First-principles data

r2SCAN meta-GGA gives ZnCd3Te4 in Amm2 a volume of 34 Å³/atom.

DFT (PBEsol) gives V3PtN in Pm-3m a volume of 12 Å³/atom.